[DFT (r2SCAN)] Sn substituting for Ru at the Σ5 (310)[001] symmetric tilt grain boundary in CsCl-type RuAl, substituting for Ru 1.7 Å from the boundary plane, one solute atom per 0.84 nm² (remark: not checked against measurements): E_seg relative to a substitutional site in bulk RuAl (negative if bound) = 0.38 eV